{"formula": "Rb2PaNpO6", "sg": "#123", "xc": "DFT (r2SCAN)", "zz component of the Rb electric-field-gradient tensor in its principal axis system [×10²¹ V/m²]": -0.01, "asymmetry parameter η of the Rb EFG tensor": 0.00, "Rb quadrupolar coupling constant C_Q (absolute value) [MHz]": 0.031, "max. NQR freq. (Rb) [MHz]": 0.015}
{"formula": "LaNiSi", "sg": "#14", "xc": "DFT (r2SCAN)", "zz component of the La electric-field-gradient tensor in its principal axis system [×10²¹ V/m²]": -1.58, "asymmetry parameter η of the La EFG tensor": 0.89, "La quadrupolar coupling constant C_Q (absolute value) [MHz]": 7.88, "max. NQR freq. (La) [MHz]": 1.55, "zz component of the Ni electric-field-gradient tensor in its principal axis system [×10²¹ V/m²]": 3.89, "asymmetry parameter η of the Ni EFG tensor": 0.61}
{"formula": "RbInThCl6", "sg": "#163", "xc": "r2SCAN+rVV10", "zz component of the Cl electric-field-gradient tensor in its principal axis system [×10²¹ V/m²]": 3.49, "asymmetry parameter η of the Cl EFG tensor": 0.62, "Cl quadrupolar coupling constant C_Q (absolute value) [MHz]": 6.90, "max. NQR freq. (Cl) [MHz]": 3.67}
{"formula": "CaAlGeF", "sg": "#129", "xc": "DFT (r2SCAN)", "zz component of the F electric-field-gradient tensor in its principal axis system [×10²¹ V/m²]": -0.163, "asymmetry parameter η of the F EFG tensor": 0.00}